First-principles data

A Zn atom (bonded to 4 O; 3.07 Å from the defect) at interstitial H (charge -1; as a hydroxyl; nearest metals Ga at 2.4 Å, In at 2.6 Å, Ga at 2.7 Å, Ga at 2.9 Å and Zn at 3.1 Å) in a-InGaZnO$_4$ (cooling rate 3 K/ps) was studied in HSE06 on r²SCAN geometries (remark: such values missed their lab check; a learned potential made the glass; metals trap two of the electrons, and in HSE06 such forms are almost never as stable as charge +1), where its ⁶⁷Zn NMR quadrupolar coupling parameter C_Q equals 16.5 MHz.